DFT results

HSE06 predicts that As1 Ba1 Bi1 Ca1 Cd1 (Cmc2_1) has a calculated minimum direct band gap of 0.812 eV. PBEsol predicts that the (1 0 0) Hg3 S1 Te2 surface (Imm2) (film 6.7 angstroms in thickness) has a surface energy σ of 0.20 J/m². r2SCAN predicts that the (11-20) surface of CoRhF6 (R-3) (12.4 Å film) (remark: doubtful: the reference from which the result counts may be unsound) has a surface energy σ of 0.79 J/m². LDA predicts that Bi2 Ca1 Zn2 (P-3m1) (remark: doubtful: it includes the strain energy of another functional's geometry) has a ΔH_f of -0.26 eV per atom. HSE06 predicts that Ge substituting for In in CuIn (P63/mmc) (1 in 12) (remark: doubtful: a reported test of magnetic order or of stability may not show what is said of it) has a substitutional energy of 0.36 eV. LDA predicts that Sr3Ca5Ni2S12 (R32) (remark: doubtful: it includes the strain energy of another functional's geometry) has a ΔH_f of -1.77 eV per atom. PBEsol predicts that CaAgPb2 (P4/nmm) has a volume of 25.7 A^3/atom. PBEsol gives a tin-for-bismuth substitution in Bi2 Sr3 (P-3m1) (sublattice concentration 1/12) (remark: doubtful: the k-mesh, or the interpolation on it, may be too coarse) a total spin magnetic moment of the cell of 0.222 μB and a maximum site-projected spin moment of 0.072 μB. WC gives Bi1 In1 Mg2 (Pmmn) (remark: doubtful) a N(E) within ~0.4 eV of E_F of 0.434 states/eV per atom. r2SCAN predicts that a fluorine-for-carbon substitution in C1 Ga1 Mo2 (R3m) (sublattice concentration 1/7) has a N(E) within ~0.4 eV of E_F of 0.527 states/eV per atom. PBEsol+D3(BJ) predicts that infinite-layer SrCuO2 (P4/mmm) has a N(E) within ~0.4 eV of E_F of 0.210 states/eV per atom. PBEsol+D3 predicts that ordered AlP0.8Sb0.2 (Imm2) has a CBM effective mass of 0.32 m0. WC gives the (11-20) surface of AgCl (R3m) (8.4 Å film) a calculated minimum direct band gap of 1.808 eV. In experiments on bulk AgCl (phase not stated), the smallest direct gap is 5.46 eV (4.2 K, exciton peak plus binding energy, optical absorption). r2SCAN gives Cu3 Zr1 (P6_3/mmc) a N(E) within ~0.2 eV of E_F of 0.693 states/eV per atom. mBJ gives neutral oxygen at an interstitial site in Hf1 S2 (Fd-3m) (supercell of 24 atoms) a calculated max. energy gap near E_F of 1.736 eV and a calculated energy separation between the highest filled and lowest empty states of 1.736 eV. Measurements on undoped Hf1 S2 (P-3m1) find a band gap of 1.96 eV. PBEsol gives a molybdenum-for-indium substitution in In1 Sb1 (P3m1) (sublattice concentration 1/18) (remark: doubtful: the moment doesn't fit the electron count, so bands are partly filled on this k-mesh) a total spin magnetic moment of the cell of 2.001 μB and a maximum site-projected spin moment of 1.409 μB.